DFT results

r2SCAN with spin-orbit coupling gives CuAuI4 (#84) a band gap with spin-orbit coupling in r2SCAN of 0.57 eV.
r2SCAN with spin-orbit coupling gives TlBiS2 (#166) a band gap with spin-orbit coupling in r2SCAN of 0.11 eV. Experiment gives TlBiS2 (R-3m) a band gap of 0.4 eV.
r2SCAN with spin-orbit coupling predicts that Cs3AuSn4 (Imm2) has a band gap with spin-orbit coupling in r2SCAN of 0.82 eV.
r2SCAN with spin-orbit coupling gives Cs4Pb9 (I4mm) a band gap with spin-orbit coupling in r2SCAN of 0.67 eV.